Relaxed structures from a DFT study of these cases:
- C on O's site with added H near the interface of amorphous HfO2 on amorphous InGaZn4O7
- C on O's site near the interface of amorphous HfO2 on amorphous InGaZn4O7

They can include metastable forms and reference structures, such as a clean host or a free molecule. Learned potentials proposed many of the starting structures, and made any amorphous part.

A periodic cell (CGa11HHf40In11O156Zn44, charge +2, net moment 1 μB), relaxed in r2SCAN:
264
Lattice="11 0 0 0 11 0 0 0 26.5684" pbc="T T T"
O 4.435 8.621 0.04
O 2.974 6.48 0.595
O 10.972 7.146 0.579
In 1.51 2.546 0.833
O 6.809 9.004 0.873
O 9.716 9.529 0.891
Zn 0.13 10.842 1.02
Zn 7.335 7.132 1.094
Zn 2.84 8.407 1.249
O 6.174 5.568 1.305
O 1.866 10.009 1.344
Zn 5.87 1.818 1.434
O 1.33 4.515 1.416
O 5.165 10.997 1.514
In 7.992 10.566 1.572
Zn 4.402 6.001 1.902
O 10.848 1.61 2.012
Zn 3.313 0.056 2.137
Zn 10.146 7.977 2.181
O 7.773 1.491 2.302
Zn 5.574 9.205 2.429
O 2.609 1.854 2.48
O 5.336 3.271 2.583
O 8.87 4.151 2.661
Zn 6.897 4.345 2.661
O 4.25 7.881 2.708
Ga 9.287 2.389 2.766
O 8.407 7.298 2.785
Zn 1.476 5.265 3.123
O 3.418 5.53 3.619
O 7.027 10.001 3.574
Zn 0.958 1.823 3.71
In 3.686 3.245 3.741
O 0.095 6.489 3.736
O 10.243 9.195 3.92
O 3.917 10.574 4.016
In 8.963 5.731 4.093
O 1.659 3.565 4.341
Zn 5.715 0.236 4.385
Ga 3.7 7.256 4.366
O 9.924 1.899 4.517
Zn 8.178 8.733 4.459
O 7.005 4.884 4.582
O 2.176 8.354 4.648
Zn 10.095 10.963 4.741
Ga 0.373 7.982 4.796
O 4.936 2.094 5.074
O 1.216 0.335 5.165
Ga 2.688 10.072 5.23
Zn 6.304 3.376 5.481
Zn 0.814 4.694 5.647
O 8.13 7.221 5.674
O 4.917 7.428 5.703
O 9.878 4.964 5.852
Zn 6.406 6.192 5.954
Zn 9.47 3.056 6.127
O 8.861 10.407 6.13
O 5.949 10.85 6.372
O 10.974 7.989 6.581
Ga 1.098 1.387 6.724
O 7.689 2.413 6.742
Zn 4.574 1.263 6.787
O 1.99 5.783 6.753
Zn 5.273 9.008 6.795
Ga 7.62 0.491 6.949
O 0.372 3.038 6.947
O 5.395 4.641 6.911
O 3.292 9.636 6.934
In 9.347 6.628 7.302
O 2.76 1.182 7.501
Zn 3.75 5.404 7.502
Zn 10.139 9.617 7.451
O 10.996 0.379 7.819
Zn 1.61 7.43 7.832
Zn 1.047 4.449 8.162
O 7.768 5.418 8.167
In 6.566 3.625 8.42
O 6.28 8.298 8.352
O 5.187 2.011 8.503
Ga 2.561 10.437 8.52
O 10.835 5.875 8.627
O 7.619 0.228 8.759
O 9.334 8.409 8.806
O 3.426 6.907 8.932
O 1.322 9.063 8.904
O 2.718 4.135 9.008
Zn 3.279 2.311 9.235
Zn 4.604 8.353 9.483
Zn 5.709 0.527 9.617
Ga 0.147 0.975 9.563
In 6.764 6.433 9.648
O 4.106 10.25 9.642
O 10.271 2.673 9.797
In 7.651 9.328 9.831
O 1.926 0.806 9.916
O 5.393 4.873 10.096
O 7.275 2.967 10.399
Ga 10.284 5.665 10.36
In 10.865 8.849 10.445
Zn 8.243 1.254 10.518
In 3.36 5.488 10.524
O 10.005 10.933 10.484
C 10.714 3.626 10.651
H 0.8 3.575 10.824
O 8.506 5.963 10.95
O 6.079 7.976 10.874
O 3.993 2.08 11.087
O 6.841 10.94 11.124
O 0.399 6.865 11.248
Zn 5.516 3.277 11.39
O 8.947 8.834 11.541
Zn 8.261 4.122 11.554
In 3.292 10.971 11.573
O 1.536 9.716 11.894
O 2.201 4.624 12.13
O 3.761 6.862 12.135
Zn 2.165 7.963 12.201
Zn 2.645 2.655 12.413
Zn 9.369 10.597 12.356
O 8.918 1.536 12.502
Zn 10.446 2.712 12.601
Zn 8.393 7.299 12.552
Ga 5.214 7.94 12.619
O 4.701 9.714 12.598
O 1.004 1.697 13.014
Zn 0.614 5.636 13.023
Zn 6.37 10.776 12.998
O 5.095 3.992 13.18
O 6.625 7.005 13.409
O 3.672 0.889 13.498
O 8.164 4.056 13.455
Zn 3.451 5.077 13.662
Zn 1.072 10.792 13.742
O 9.716 6.544 13.809
O 1.484 7.196 13.819
O 6.461 1.606 13.865
Zn 6.458 5.076 13.914
O 10.251 9.905 13.922
Ga 8.144 2.277 14.169
O 10.839 4.059 14.216
O 7.225 9.571 14.284
O 2.883 3.166 14.391
Zn 10.791 8.079 14.427
Zn 4.09 10.232 14.624
Hf 4.728 2.212 14.724
O 4.583 8.175 14.713
O 2.211 9.68 14.915
Hf 1.104 2.615 15.048
O 9.448 1.468 15.247
Hf 9.251 5.143 15.243
Hf 8.816 10.252 15.42
O 3.091 5.718 15.46
Hf 2.657 7.694 15.48
Hf 6.576 7.818 15.53
O 7.31 5.818 15.557
O 1.056 0.796 15.66
O 8.144 3.543 16.022
O 4.729 0.664 16.06
O 5.057 3.747 16.062
O 8.546 8.252 16.071
O 0.72 7.872 16.216
O 7.532 0.453 16.449
O 10.302 9.902 16.701
O 1.775 3.337 16.797
Hf 1.366 10.225 16.94
O 9.837 5.898 16.951
O 5.437 6.587 16.975
O 5.956 9.103 17.006
Hf 3.37 4.635 17.168
O 2.992 8.808 17.205
Hf 8.746 1.968 17.302
Hf 6.613 4.696 17.344
Hf 10.18 7.891 17.514
Hf 5.879 0.08 17.64
O 10.227 3.438 18.022
O 2.006 0.676 18.133
Hf 4.558 7.94 18.187
O 10.255 0.958 18.293
O 7.319 2.98 18.328
O 3.002 6.272 18.308
Hf 0.933 2.269 18.517
O 4.928 4.331 18.497
O 7.751 5.845 18.651
O 0.468 9.244 18.71
O 7.63 0.451 18.879
O 8.797 8.676 18.887
O 4.815 9.898 18.984
Hf 9.59 5.061 19.138
O 0.166 6.601 19.102
O 5.168 1.526 19.189
O 2.355 3.83 19.155
Hf 9.403 10.59 19.593
O 5.668 7.4 19.827
Hf 4.232 3.272 20.081
Hf 1.819 5.676 20.06
Hf 7.256 2.046 20.328
Hf 7.705 7.684 20.264
O 8.68 3.656 20.409
O 0.665 2.03 20.51
Hf 1.194 8.914 20.5
Hf 4.438 0.03 20.56
O 2.744 7.56 20.637
O 10.966 4.658 20.741
O 2.475 10.411 20.651
O 9.02 1.147 20.836
O 8.995 6.388 20.91
O 5.932 3.469 21.096
O 10.91 10.415 21.065
O 3.412 1.736 21.187
O 3.535 4.956 21.196
O 8.384 9.533 21.254
O 6.248 0.537 21.4
Hf 10.049 2.758 21.582
Hf 4.728 7.402 21.673
Hf 1.641 0.842 21.894
O 4.785 9.468 21.858
O 10.992 7.97 22.031
O 6.766 7.978 22.135
O 1.409 5.909 22.312
Hf 10.215 5.904 22.453
O 5.741 5.908 22.638
O 7.853 2.555 22.661
Hf 6.681 10.026 22.671
O 1.685 3.12 22.87
Hf 9.975 9.902 22.888
O 10.855 1.157 22.978
Hf 6.54 4.096 22.977
O 1.553 9.713 23.014
Hf 2.888 4.577 23.112
O 10.304 3.961 23.219
O 8.286 5.505 23.428
O 3.604 7.404 23.358
Hf 1.561 7.679 23.466
O 8.334 10.909 23.54
O 4.614 3.487 23.609
O 2.453 0.941 23.796
O 8.892 8.289 23.776
Hf 7.154 7.104 24.092
O 5.744 0.633 24.225
Hf 0.495 2.486 24.524
O 10.973 6.737 24.497
O 6.134 8.932 24.464
Hf 7.763 1.522 24.629
O 2.459 5.707 24.774
O 10.776 9.742 24.808
Hf 4.09 1.889 24.856
Zn 9.125 4.178 24.909
O 7.182 3.591 24.965
Hf 1.861 10.432 25.041
O 9.538 2.121 25.138
O 5.646 6.124 25.235
O 2.131 8.402 25.301
Hf 3.952 7.149 25.411
O 2.387 2.966 25.518
O 10.969 4.148 25.737
Hf 9.869 8.13 25.662
O 3.69 0.05 25.794
O 8.212 7.022 25.912
O 0.839 0.933 26.045
Hf 5.593 10.208 26.019
O 7.297 0.42 26.302
Zn 5.923 4.414 26.259
Hf 1.095 5.689 26.347
O 5.093 2.642 26.395

A periodic cell (CGa11HHf40In11O156Zn44, charge +2, net moment 1 μB), relaxed in r2SCAN:
264
Lattice="11 0 0 0 11 0 0 0 26.5684" pbc="T T T"
O 4.396 8.611 0.123
O 10.942 7.11 0.557
O 2.946 6.48 0.663
In 1.416 2.529 0.853
O 6.754 8.973 0.933
O 9.701 9.485 0.88
Zn 0.113 10.797 1.044
Zn 7.333 7.123 1.126
O 6.162 5.571 1.332
O 1.875 9.999 1.304
Zn 5.933 1.783 1.434
Zn 2.851 8.382 1.428
O 1.273 4.49 1.484
O 5.159 10.997 1.506
In 7.987 10.498 1.612
O 10.823 1.567 2.029
Zn 4.409 6.033 1.977
Zn 3.304 0.079 2.107
Zn 10.15 7.921 2.175
O 7.777 1.438 2.327
O 2.589 1.862 2.474
O 5.357 3.252 2.518
Zn 5.513 9.155 2.512
O 8.871 4.133 2.666
Zn 6.895 4.364 2.702
Ga 9.274 2.372 2.782
O 8.408 7.269 2.794
O 4.201 7.825 2.865
Zn 1.456 5.199 3.22
O 3.442 5.43 3.61
O 0.097 6.535 3.645
O 7.021 9.964 3.585
Zn 0.962 1.858 3.724
In 3.711 3.221 3.718
O 10.232 9.211 3.889
O 3.958 10.617 3.982
In 9.031 5.715 4.113
Zn 5.764 0.259 4.365
O 1.704 3.543 4.441
Zn 8.193 8.7 4.449
O 9.945 1.908 4.522
O 7.072 4.891 4.611
Ga 3.595 7.065 4.594
O 2.168 8.385 4.559
Ga 0.378 7.998 4.743
Zn 10.119 10.969 4.716
O 5.022 2.098 5.018
O 1.244 0.32 5.11
Ga 2.721 10.062 5.155
Zn 6.36 3.386 5.496
O 8.248 7.211 5.673
O 5.031 7.408 5.694
Zn 1.044 4.723 5.9
O 10.047 4.989 5.855
Zn 9.56 3.098 6.113
Zn 6.51 6.171 6.067
O 8.891 10.416 6.11
O 2.389 6.129 6.246
O 5.989 10.864 6.365
O 0.079 7.992 6.553
Ga 1.17 1.387 6.653
O 7.766 2.436 6.741
Zn 5.365 9.002 6.725
Zn 4.667 1.33 6.753
Ga 7.672 0.514 6.931
O 0.466 3.043 6.944
O 5.382 4.567 6.899
O 3.268 9.493 6.873
In 9.473 6.617 7.301
O 2.848 1.143 7.393
Zn 2.013 7.746 7.444
Zn 10.208 9.626 7.375
Zn 3.715 5.343 7.471
O 0.068 0.389 7.754
O 7.706 5.507 8.008
O 6.333 8.325 8.325
In 6.614 3.652 8.412
O 5.242 2.03 8.489
Ga 2.665 10.485 8.461
O 7.666 0.252 8.741
Zn 0.723 3.975 8.697
O 10.768 5.677 8.696
O 9.421 8.449 8.765
O 1.435 9.124 8.811
O 2.677 4.174 8.872
O 3.443 6.923 8.886
Zn 3.345 2.371 9.205
Ga 0.261 1.063 9.473
Zn 4.638 8.36 9.452
Zn 5.753 0.536 9.6
In 6.756 6.471 9.58
O 4.196 10.255 9.583
O 2.056 0.791 9.835
In 7.701 9.332 9.792
O 10.831 2.756 9.923
H 1.258 7.138 9.91
O 5.423 4.881 10.041
In 10.947 9.14 10.314
O 10.069 0.053 10.416
O 7.384 3.067 10.399
Ga 10.259 5.911 10.421
Zn 8.262 1.296 10.451
In 3.413 5.474 10.464
O 0.758 7.179 10.749
O 6.102 8.018 10.846
O 8.43 6.139 10.891
O 4.091 2.102 11.039
O 6.899 10.947 11.101
Zn 5.611 3.314 11.383
In 3.34 0.006 11.519
O 9.048 8.86 11.479
Zn 8.461 4.202 11.565
C 10.492 4.558 11.794
Zn 10.657 2.598 11.933
O 1.557 9.806 11.877
O 2.381 4.584 12.074
O 3.761 6.92 12.057
Zn 2.193 8.045 12.202
Zn 9.365 10.614 12.303
O 9.023 1.544 12.365
Zn 2.733 2.645 12.402
Zn 8.326 7.397 12.548
Ga 5.213 7.963 12.57
O 4.701 9.738 12.575
O 1.02 1.794 13.005
Zn 6.369 10.793 12.961
Zn 0.695 5.397 13.148
O 5.181 4.005 13.171
O 6.582 7.033 13.41
O 3.715 0.936 13.454
O 8.211 4.107 13.516
Zn 3.548 5.086 13.642
O 1.406 7.137 13.698
Zn 1.034 10.873 13.72
O 6.534 1.618 13.81
Ga 8.256 2.284 13.928
Zn 6.525 5.094 13.949
O 9.567 6.65 13.867
O 10.224 9.955 13.892
Zn 10.759 8.108 14.338
O 7.197 9.582 14.263
O 2.954 3.201 14.396
Zn 4.074 10.255 14.6
Hf 4.801 2.228 14.699
O 10.979 4.289 14.727
O 4.535 8.203 14.71
O 2.176 9.703 14.853
Hf 1.151 2.681 15.026
O 9.349 1.523 15.203
Hf 9.293 5.261 15.357
O 3.103 5.749 15.423
Hf 2.586 7.707 15.413
Hf 8.762 10.302 15.393
Hf 6.519 7.835 15.53
O 1.006 0.846 15.639
O 7.268 5.883 15.607
O 4.756 0.668 16.02
O 5.105 3.762 16.044
O 0.655 7.862 16.138
O 8.482 8.327 16.118
O 8.202 3.736 16.194
O 7.545 0.452 16.54
O 10.287 9.961 16.621
O 1.869 3.29 16.838
Hf 1.34 10.269 16.893
O 5.378 6.552 17.01
O 5.888 9.088 17.012
Hf 3.4 4.637 17.127
O 9.8 6.003 17.145
Hf 8.754 2.055 17.224
O 2.917 8.766 17.165
Hf 6.606 4.703 17.372
Hf 10.128 8.005 17.479
Hf 5.848 0.054 17.661
O 1.962 0.679 18.122
O 10.253 3.493 18.073
Hf 4.476 7.91 18.189
O 10.163 1.002 18.307
O 7.254 2.855 18.316
O 2.974 6.223 18.321
Hf 0.915 2.285 18.537
O 4.894 4.257 18.507
O 0.376 9.354 18.639
O 7.683 5.803 18.76
O 8.777 8.637 18.933
O 7.496 0.266 19.003
O 4.723 9.869 18.965
O 5.099 1.481 19.215
O 2.314 3.784 19.248
Hf 9.569 5.085 19.199
O 0.268 6.807 19.316
Hf 9.351 10.586 19.583
O 5.633 7.399 19.828
Hf 4.183 3.214 20.092
Hf 1.84 5.656 20.092
Hf 7.201 1.967 20.287
Hf 7.664 7.639 20.284
O 8.638 3.608 20.388
Hf 1.077 8.755 20.381
O 0.626 1.976 20.539
O 2.75 7.554 20.627
O 2.4 10.285 20.599
Hf 4.359 10.953 20.563
O 10.944 4.648 20.75
O 8.963 1.1 20.863
O 8.964 6.358 20.983
O 5.903 3.386 21.115
O 10.878 10.326 21.06
O 3.334 1.648 21.199
O 3.596 5.007 21.19
O 8.346 9.493 21.295
O 6.17 0.501 21.432
Hf 10.001 2.716 21.581
Hf 4.692 7.348 21.662
Hf 1.58 0.694 21.855
O 4.722 9.414 21.888
O 10.965 7.961 22.063
O 6.715 7.945 22.151
O 1.408 5.919 22.319
Hf 10.241 5.875 22.487
O 7.884 2.526 22.727
O 5.763 5.855 22.651
Hf 6.622 9.995 22.679
Hf 9.911 9.82 22.86
O 10.843 1.15 22.97
O 1.785 3.247 22.998
Hf 6.528 4.032 22.96
O 1.597 9.719 23.05
Hf 2.987 4.697 23.146
O 10.336 3.921 23.209
O 3.574 7.248 23.364
O 8.274 5.399 23.534
Hf 1.548 7.699 23.466
O 4.635 3.463 23.63
O 8.299 10.836 23.578
O 2.367 0.968 23.807
O 8.864 8.196 23.758
Hf 7.109 7.06 24.097
O 5.739 0.605 24.241
Hf 0.572 2.464 24.489
O 10.978 6.698 24.49
O 6.085 8.881 24.496
Hf 7.751 1.44 24.654
Hf 4.039 1.847 24.798
O 10.758 9.665 24.774
Zn 9.139 4.092 24.875
O 2.476 5.648 24.877
O 7.135 3.51 25.026
O 9.524 2.142 25.127
Hf 1.83 10.41 25.07
O 5.6 6.1 25.256
O 2.145 8.385 25.29
Hf 3.908 7.146 25.481
O 2.454 2.87 25.637
O 0.019 4.079 25.746
Hf 9.845 8.076 25.653
O 3.682 0.028 25.764
O 8.163 7.016 25.924
O 0.779 0.899 26.039
Hf 5.571 10.165 26.061
O 7.301 0.363 26.332
O 5.21 2.628 26.349
Zn 5.921 4.45 26.295
Hf 1.095 5.648 26.409

A periodic cell (CGa11HHf40In11O156Zn44, charge +3), relaxed in r2SCAN:
264
Lattice="11 0 0 0 11 0 0 0 26.5684" pbc="T T T"
O 4.403 8.598 0.141
O 10.958 7.106 0.543
O 2.967 6.451 0.646
In 1.468 2.506 0.834
O 6.787 8.957 0.919
O 9.719 9.484 0.856
Zn 0.15 10.779 1.041
Zn 7.353 7.1 1.112
O 6.186 5.545 1.287
Zn 5.921 1.787 1.424
Zn 2.864 8.356 1.433
O 1.887 9.972 1.372
O 1.29 4.462 1.474
O 5.187 10.973 1.52
In 8.002 10.501 1.593
O 10.858 1.555 2.019
Zn 4.441 6 1.957
Zn 3.332 0.053 2.118
Zn 10.163 7.922 2.16
O 7.805 1.43 2.325
O 2.632 1.853 2.455
O 5.409 3.248 2.55
Zn 5.553 9.125 2.509
Zn 6.952 4.357 2.645
O 8.922 4.123 2.655
Ga 9.308 2.358 2.768
O 8.429 7.259 2.788
O 4.237 7.797 2.854
Zn 1.48 5.169 3.209
O 3.455 5.417 3.597
O 0.126 6.505 3.637
O 7.048 9.947 3.583
Zn 0.997 1.842 3.686
In 3.741 3.214 3.701
O 10.261 9.186 3.874
O 3.993 10.609 3.987
In 9.067 5.71 4.098
Zn 5.799 0.256 4.338
O 9.975 1.897 4.519
O 1.733 3.508 4.454
O 2.188 8.385 4.528
Zn 8.232 8.703 4.471
O 7.107 4.895 4.569
Ga 3.6 7.067 4.561
Ga 0.408 7.972 4.724
Zn 10.149 10.952 4.683
O 5.051 2.086 5.005
O 1.264 0.308 5.081
Ga 2.741 10.053 5.136
Zn 6.391 3.381 5.415
O 8.259 7.197 5.695
O 5.017 7.405 5.696
Zn 1.051 4.725 5.88
O 10.057 4.988 5.859
Zn 6.521 6.196 5.958
Zn 9.576 3.099 6.084
O 8.912 10.373 6.065
O 2.378 6.133 6.214
O 6.018 10.865 6.374
O 0.096 7.958 6.532
Ga 1.174 1.422 6.579
Zn 4.663 1.317 6.712
O 7.78 2.437 6.705
Zn 5.379 9.008 6.691
O 5.444 4.606 6.847
Ga 7.725 0.514 6.868
O 3.301 9.519 6.853
O 0.482 3.065 6.964
Zn 3.767 5.384 7.333
In 9.5 6.602 7.329
Zn 10.28 9.615 7.343
O 2.837 1.171 7.357
Zn 1.945 7.715 7.505
O 10.978 0.477 7.653
O 7.79 5.468 8.127
In 6.633 3.658 8.346
O 6.383 8.332 8.328
Ga 2.648 10.5 8.398
O 5.215 2.067 8.452
O 7.732 0.283 8.691
Zn 0.71 3.992 8.691
O 10.797 5.682 8.74
O 9.442 8.474 8.721
O 1.338 9.228 8.72
O 2.692 4.214 8.84
O 3.478 6.995 8.751
Zn 3.308 2.383 9.142
Ga 0.235 1.097 9.346
Zn 5.748 0.523 9.433
Zn 4.686 8.379 9.367
O 4.179 10.261 9.528
In 6.893 6.435 9.681
In 7.719 9.351 9.674
O 2.024 0.818 9.78
O 10.825 2.776 10.034
O 5.43 4.902 10.033
In 3.432 5.594 10.284
In 10.941 9.125 10.334
Zn 8.185 1.254 10.438
O 7.33 3.029 10.358
O 10.158 0.127 10.505
Ga 10.511 5.941 10.527
O 5.946 7.857 10.85
O 3.989 2.159 11.022
O 8.661 5.962 11.02
O 0.591 7.316 11.025
O 6.769 10.935 10.983
Zn 5.531 3.325 11.307
O 8.917 8.823 11.379
In 3.356 10.932 11.441
Zn 8.303 4.137 11.561
O 1.802 4.497 11.627
C 0.549 4.574 11.628
Zn 10.617 1.793 11.775
O 1.671 9.774 11.925
O 3.675 6.629 12.183
Zn 2.034 7.873 12.194
O 8.837 1.509 12.381
Zn 2.696 2.486 12.403
H 0.068 3.969 12.425
Zn 8.976 10.442 12.449
Zn 8.413 7.39 12.596
Ga 5.152 7.877 12.581
O 4.691 9.684 12.594
Zn 6.237 10.963 12.855
O 0.997 1.688 13.015
O 5.132 4.04 13.126
O 3.708 0.917 13.422
O 8.262 4.106 13.473
O 6.606 7.073 13.451
Zn 3.612 5.148 13.68
Zn 1.091 10.713 13.701
O 6.462 1.739 13.833
Zn 6.547 5.099 13.829
O 10.296 9.93 13.813
O 7.572 9.988 13.833
O 1.493 7.305 13.916
Ga 8.23 2.286 14.019
O 9.523 6.699 14.044
O 2.796 3.293 14.195
Zn 10.78 8.142 14.425
Zn 4.079 10.283 14.581
Hf 4.72 2.256 14.682
O 4.541 8.146 14.66
O 10.83 4.258 14.844
Hf 1.003 2.603 14.966
Zn 1.014 5.703 15.024
O 2.217 9.724 15.038
O 9.472 1.554 15.193
Hf 9.121 5.266 15.408
O 2.983 5.713 15.432
Hf 8.822 10.184 15.382
O 7.104 5.747 15.639
Hf 2.697 7.819 15.579
O 1.029 0.828 15.667
Hf 6.359 7.679 15.655
O 4.765 0.679 15.991
O 4.927 3.75 16.03
O 8.226 8.367 15.984
O 8.092 3.583 16.094
O 0.792 7.216 16.288
O 10.541 9.499 16.379
O 7.576 0.363 16.457
O 1.769 3.332 16.728
O 5.184 6.571 17.011
O 5.743 9.077 16.993
Hf 1.37 10.402 17.043
Hf 8.755 1.956 17.203
Hf 3.321 4.612 17.212
O 9.658 5.949 17.227
Hf 6.526 4.52 17.373
O 2.811 8.84 17.351
Hf 10.373 7.844 17.644
Hf 5.865 0.033 17.654
O 10.278 0.824 18.072
O 10.132 3.388 18.092
O 2.079 0.83 18.173
O 7.237 2.782 18.289
O 2.946 6.239 18.342
Hf 4.404 7.904 18.343
Hf 0.889 2.344 18.527
O 4.84 4.192 18.502
O 7.516 5.634 18.692
O 0.35 9.465 18.707
O 8.809 8.594 18.823
O 7.556 0.251 18.92
O 4.766 9.874 19
O 5.131 1.455 19.22
O 2.296 3.826 19.151
Hf 9.36 4.981 19.225
O 0.396 6.984 19.317
Hf 9.422 10.536 19.55
O 5.683 7.431 19.851
Hf 4.176 3.193 20.132
Hf 1.834 5.663 20.123
Hf 7.188 1.916 20.304
Hf 7.69 7.77 20.314
O 8.559 3.602 20.426
Hf 1.13 8.787 20.444
O 0.617 2.005 20.5
O 2.851 7.581 20.567
O 2.42 10.331 20.567
Hf 4.373 10.964 20.582
O 9.024 1.125 20.722
O 10.907 4.694 20.666
O 8.962 6.395 20.856
O 5.895 3.369 21.098
O 10.905 10.354 21.076
O 3.342 1.66 21.207
O 3.549 4.941 21.177
O 8.426 9.497 21.215
O 6.2 0.478 21.424
Hf 9.99 2.71 21.597
Hf 4.727 7.397 21.709
Hf 1.58 0.721 21.856
O 4.7 9.454 21.938
O 10.961 7.964 22.056
O 6.734 8.02 22.182
O 1.414 5.933 22.275
Hf 10.198 5.904 22.454
O 7.883 2.494 22.649
O 5.773 5.87 22.613
Hf 6.557 10.057 22.805
O 10.824 1.168 22.926
O 1.742 3.231 22.939
Hf 6.567 4.05 22.948
Hf 9.913 9.847 22.87
O 1.631 9.689 22.995
O 10.313 3.956 23.179
Hf 2.963 4.656 23.152
O 8.29 5.49 23.392
O 3.571 7.252 23.354
Hf 1.538 7.677 23.49
O 8.302 10.88 23.534
O 4.642 3.468 23.61
O 2.348 0.97 23.791
O 8.848 8.26 23.776
Hf 7.121 7.06 24.102
O 5.747 0.55 24.21
Hf 0.559 2.456 24.491
O 10.945 6.701 24.462
O 6.045 8.855 24.532
Hf 7.781 1.497 24.667
O 10.795 9.665 24.747
O 2.439 5.681 24.839
Hf 4.072 1.879 24.854
O 7.215 3.576 24.938
Zn 9.166 4.138 24.895
Hf 1.859 10.412 25.036
O 9.565 2.086 25.096
O 5.603 6.084 25.227
O 2.161 8.39 25.289
Hf 3.927 7.144 25.477
O 2.427 2.911 25.576
O 0.008 4.088 25.728
Hf 9.85 8.088 25.651
O 3.686 0.024 25.759
O 8.194 6.978 25.903
O 0.825 0.885 26.042
Hf 5.571 10.165 26.092
Zn 5.933 4.387 26.248
O 7.31 0.369 26.31
O 5.165 2.575 26.344
Hf 1.102 5.633 26.412
